Simulation summary

amorphous SiO2 with 4.1 OH/nm², HfCl4 adsorbed, in-plane cell area 1.45 nm², pressure of the gas 10 Pa / transition-state theory on rev-vdW-DF2//r2SCAN+rVV10 (remark: not checked against measurements; one patch of a glass that a learned potential made; the slab has a lower form) / log10 of the equilibrium fractional coverage of the molecular (non-dissociated) precursor state at 250 °C, ignoring its reactions: -4.4